Computed values

crystal	system	theory	remark	s-like net spin within the atom's PAW radius [electrons]	atomic p spin population (PAW sphere) [electrons]	d spin density integrated over the atom's PAW sphere [electrons]
low-density amorphous InGaZnO4 (5.53 g/cm³)	Ga atom (neighbours O at 1.81, 1.82, 1.85 and 1.86 Å; nearest metal Ga at 3.08 Å; 3.98 Å from the defect) at an O vacancy holding one H (charge 0; as H on metal; the missing O was bonded to 1 Ga and 2 Zn; nearest metals Zn at 1.6 Å, Zn at 1.8 Å, Ga at 2.2 Å, Zn at 3.3 Å and Ga at 3.3 Å)	r2SCAN meta-GGA	a learned potential made the glass; this form is never the stable one in HSE06	0.005	0.004	0.001